YSc4Pd5 (P4/mmm) by r2SCAN -> shortest Sc–Pd bond length 2.80 Å, shortest Y–Pd bond length 3.07 Å